DFT results

PBEsol on rescaled r²SCAN geometries predicts that the interstitial-interstitial H–N complex in Mo (Im-3m, cubic) (108-site cell, d(H–N) = 3.56 Å, 1 host neighbor in common, CN(H–Mo) = 4, CN(N–Mo) = 6) (remark: not checked against measurements; the interaction reaches far, so further shells and periodic images may matter) has an E_b (positive if bound) of 0.072 eV.

r²SCAN+rVV10 gives one indium adatom on unsupported graphene with a 555–777 reconstructed divacancy (remark: this method missed its lab check) an adsorption energy at the most stable site, relative to the isolated atom (positive = bound) of 2.29 eV, a transition-state energy relative to the isolated atom, for passage through the sheet of 4.90 eV, a most favourable site energy per In atom relative to bulk In of 0.36 eV, a transition-state energy of through-layer migration, bulk indium as reference of 7.54 eV, an energy at the most stable site relative to an adatom on the pristine sheet of -1.35 eV and an energy change from an adatom on the pristine sheet to the transition state for crossing the sheet of 5.84 eV.

RPBE on rescaled r²SCAN geometries gives the substitutional-interstitial Ru-O pair (Ru on the Cu site) in Cu (Fm-3m, cubic) (separated by 3.09 Å, 3 host atoms adjacent to both, 6 Cu around O, 108-site supercell) (remark: not checked against measurements) an E_b (positive if bound) of -0.121 eV.

rev-vdW-DF2 on r²SCAN+rVV10 geometries predicts that Pt adatom on free-standing 1L 1H-MoTe2 with one top-face Te atom exchanged for O (remark: the same calculation in r2SCAN+rVV10 missed its lab check) has an adsorption energy at the most stable site, relative to the isolated atom (positive = bound) of 3.78 eV, a transition-state energy relative to the isolated atom, for passage through the sheet of -2.80 eV, an energy at the most stable site relative to an adatom on the pristine sheet of -0.26 eV and an energy change from an adatom on the pristine sheet to the transition state for crossing the sheet of 0.72 eV.

HSE06+rVV10 on r²SCAN+rVV10 geometries gives single Rh atom on freestanding pristine monolayer 1H-MoSe2 (remark: the same calculation in r2SCAN+rVV10 missed its lab check) an adsorption energy at the most stable site, relative to the isolated atom (positive = bound) of 2.42 eV and a transition-state energy relative to the isolated atom, for passage through the sheet of -0.63 eV.

rev-vdW-DF2 on r²SCAN+rVV10 geometries gives W adatom on free-standing 1L 1H-MoSe2 with one top-face Se atom exchanged for O (remark: the same calculation in r2SCAN+rVV10 missed its lab check; a lower state that displaces an atom of the sheet isn't counted) an adsorption energy at the most stable site, relative to the isolated atom (positive = bound) of 4.65 eV and an energy at the most stable site relative to an adatom on the pristine sheet of -2.91 eV.

r²SCAN+rVV10 predicts that single Li atom on suspended pristine single-layer h-BN, 2% biaxial tension applied (remark: this method missed its lab check) has an adsorption energy at the most stable site, relative to the isolated atom (positive = bound) of 0.15 eV, a transition-state energy relative to the isolated atom, for passage through the sheet of 5.84 eV, a most favourable site energy per Li atom relative to bulk Li of 1.47 eV and a transition-state energy of through-layer migration, bulk lithium as reference of 7.46 eV.

r²SCAN+rVV10 gives Sb single atom on free-standing graphene with a V_C defect whose 3 nearest-neighbour atoms are substituted by N (remark: this method missed its lab check) an adsorption energy at the most stable site, relative to the isolated atom (positive = bound) of 2.44 eV, a transition-state energy relative to the isolated atom, for passage through the sheet of 2.10 eV, a most favourable site energy per Sb atom relative to bulk Sb of 0.35 eV, a transition-state energy of through-layer migration, bulk antimony as reference of 4.89 eV, an energy at the most stable site relative to an adatom on the pristine sheet of -2.27 eV and an energy change from an adatom on the pristine sheet to the transition state for crossing the sheet of 2.27 eV.

r²SCAN+rVV10 on rev-vdW-DF2 geometries gives single Cu atom on freestanding pristine monolayer 1H-NbS2 (remark: this method missed its lab check; noisy, as this method makes the sheet falsely magnetic) an adsorption energy at the most stable site, relative to the isolated atom (positive = bound) of 3.45 eV and a transition-state energy relative to the isolated atom, for passage through the sheet of -0.33 eV.

rev-vdW-DF2 on r²SCAN+rVV10 geometries predicts that Bi adatom on a free-standing 1H-WSe2 monolayer with two neighbouring V_Se2 column vacancies, top and bottom Se missing in each (remark: the same calculation in r2SCAN+rVV10 missed its lab check) has an adsorption energy at the most stable site, relative to the isolated atom (positive = bound) of 2.93 eV, a transition-state energy relative to the isolated atom, for passage through the sheet of -0.50 eV, an energy at the most stable site relative to an adatom on the pristine sheet of -2.60 eV and an energy change from an adatom on the pristine sheet to the transition state for crossing the sheet of -0.17 eV.

RPBE on rev-vdW-DF2 geometries predicts that one Al atom on free-standing pristine monolayer 1H-TaS2 (remark: the same calculation in r2SCAN+rVV10 missed its lab check) has an adsorption energy at the most stable site, relative to the isolated atom (positive = bound) of 2.91 eV and a transition-state energy relative to the isolated atom, for passage through the sheet of 0.21 eV.

rev-vdW-DF2 on r²SCAN+rVV10 geometries predicts that Sr adatom on a free-standing h-BN monolayer with a 21.8° 5-7 grain boundary with B-B bonds (remark: the same calculation in r2SCAN+rVV10 missed its lab check) has an adsorption energy at the most stable site, relative to the isolated atom (positive = bound) of 0.45 eV, a transition-state energy relative to the isolated atom, for passage through the sheet of 6.13 eV, an energy at the most stable site relative to an adatom on the pristine sheet of -0.22 eV and an energy change from an adatom on the pristine sheet to the transition state for crossing the sheet of 6.35 eV.

rev-vdW-DF2 on r²SCAN+rVV10 geometries gives one Mn atom on free-standing monolayer 1H-MoTe2 with two Te vacancies, one in each face and as close as they can be (remark: the same calculation in r2SCAN+rVV10 missed its lab check) an adsorption energy at the most stable site, relative to the isolated atom (positive = bound) of 2.91 eV, a transition-state energy relative to the isolated atom, for passage through the sheet of -2.05 eV, an energy at the most stable site relative to an adatom on the pristine sheet of -2.34 eV and an energy change from an adatom on the pristine sheet to the transition state for crossing the sheet of -1.48 eV.

HSE06+rVV10 on r²SCAN+rVV10 geometries predicts that one Ag atom on free-standing monolayer 1H-MoS2 with O in place of one S of the upper face (remark: the same calculation in r2SCAN+rVV10 missed its lab check) has an adsorption energy at the most stable site, relative to the isolated atom (positive = bound) of 0.76 eV, a transition-state energy relative to the isolated atom, for passage through the sheet of 5.02 eV, an energy at the most stable site relative to an adatom on the pristine sheet of -0.04 eV and an energy change from an adatom on the pristine sheet to the transition state for crossing the sheet of 5.74 eV.

RPBE on rescaled r²SCAN geometries gives the interstitial-interstitial N–O complex in CuAl2 (I4/mcm, tetragonal) (solutes separated by 4.42 Å in a θ-phase supercell of 96 sites, no host atom adjacent to both, 4 Al next to N and 4 Al next to O) (remark: not checked against measurements) an E_b (positive if bound) of -0.047 eV.

r²SCAN+rVV10 gives one Na atom on a free-standing trigonal-prismatic (1H) WS2 monolayer missing two adjacent S atoms from its upper face (remark: this method missed its lab check) an adsorption energy at the most stable site, relative to the isolated atom (positive = bound) of 2.25 eV, a transition-state energy relative to the isolated atom, for passage through the sheet of 5.31 eV, a most favourable site energy per Na atom relative to bulk Na of -1.12 eV, a transition-state energy of through-layer migration, bulk sodium as reference of 6.44 eV, an energy at the most stable site relative to an adatom on the pristine sheet of -1.21 eV and an energy change from an adatom on the pristine sheet to the transition state for crossing the sheet of 6.35 eV.

HSE06+rVV10 on r²SCAN+rVV10 geometries gives single Sc adatom on a free-standing h-BN monolayer containing a divacancy (remark: the same calculation in r2SCAN+rVV10 missed its lab check) an adsorption energy at the most stable site, relative to the isolated atom (positive = bound) of 8.43 eV, a transition-state energy relative to the isolated atom, for passage through the sheet of -7.56 eV, an energy at the most stable site relative to an adatom on the pristine sheet of -8.14 eV and an energy change from an adatom on the pristine sheet to the transition state for crossing the sheet of -7.28 eV.

HSE06+rVV10 on r²SCAN+rVV10 geometries gives one Zr atom on free-standing graphene with a four-atom vacancy (one C plus its three nearest neighbours removed) whose 6 rim atoms each carry one H (remark: the same calculation in r2SCAN+rVV10 missed its lab check) an adsorption energy at the most stable site, relative to the isolated atom (positive = bound) of 3.81 eV, a transition-state energy relative to the isolated atom, for passage through the sheet of -3.55 eV, an energy at the most stable site relative to an adatom on the pristine sheet of -1.80 eV and an energy change from an adatom on the pristine sheet to the transition state for crossing the sheet of -1.54 eV.

RPBE on r²SCAN+rVV10 geometries predicts that one Fe atom on free-standing monolayer 1T-HfSe2 with two Se vacancies, one in each face and as close as they can be (remark: the same calculation in r2SCAN+rVV10 missed its lab check; the empty opening is metastable) has an adsorption energy at the most stable site, relative to the isolated atom (positive = bound) of 3.56 eV, a transition-state energy relative to the isolated atom, for passage through the sheet of -2.49 eV, an energy at the most stable site relative to an adatom on the pristine sheet of -0.56 eV and an energy change from an adatom on the pristine sheet to the transition state for crossing the sheet of 0.50 eV.

HSE06+rVV10 on r²SCAN+rVV10 geometries gives one Li atom on free-standing pristine monolayer 1H-MoS2 (remark: the same calculation in r2SCAN+rVV10 missed its lab check) an adsorption energy at the most stable site, relative to the isolated atom (positive = bound) of 1.93 eV and a transition-state energy relative to the isolated atom, for passage through the sheet of 2.01 eV.

r2SCAN meta-GGA predicts that the F_Al–F_Al pair (both F atoms off-center) in Al (Fm-3m, cubic) (108-site supercell, 2.28 Å apart, on lattice sites 4.88 Å apart, sharing 2 host neighbours, each F beside 3 Al) (remark: this method missed its lab check on indium's pairs in Cu and Ag; may include binding to the vacancy beside F; the interaction reaches far, so further shells and periodic images may matter) has an E_b (positive if bound) of 0.383 eV.

RPBE on r²SCAN+rVV10 geometries gives single Na atom on freestanding pristine monolayer 1H-MoTe2 (remark: the same calculation in r2SCAN+rVV10 missed its lab check) an adsorption energy at the most stable site, relative to the isolated atom (positive = bound) of 0.53 eV and a transition-state energy relative to the isolated atom, for passage through the sheet of 2.99 eV.

RPBE on r²SCAN+rVV10 geometries predicts that one Ru atom on free-standing monolayer h-BN with a 21.8° tilt boundary of pentagons and heptagons, with N-N bonds (remark: the same calculation in r2SCAN+rVV10 missed its lab check) has an adsorption energy at the most stable site, relative to the isolated atom (positive = bound) of 1.72 eV and an energy at the most stable site relative to an adatom on the pristine sheet of -1.37 eV.

rev-vdW-DF2 on r²SCAN+rVV10 geometries gives one Re atom on free-standing monolayer h-BN with a single B vacancy whose 3 rim atoms are replaced by O (remark: the same calculation in r2SCAN+rVV10 missed its lab check; a second code binds it more weakly) an adsorption energy at the most stable site, relative to the isolated atom (positive = bound) of 0.58 eV.